Li2Mn2GaTe5 (Cc, monoclinic); r2SCAN meta-GGA; mean atomic volume: 31 Å^3/atom